First-principles data

[LAK on r²SCAN geometries] non-crystalline InGaZnO4 formed by cooling at 3 kelvin per picosecond, O atom (bonded to 1 In, 1 Ga and 2 Zn; 2.99 Å from the defect) at interstitial H (charge -1; as H on metal; nearest metals Ga at 1.7 Å, Zn at 1.9 Å, Ga at 2.4 Å, Ga at 2.6 Å and Ga at 3.2 Å) (remark: such values missed their lab check; a learned potential made the glass; usually not the lowest form at this charge): quadrupole coupling C_Q of ¹⁷O = -1.88 MHz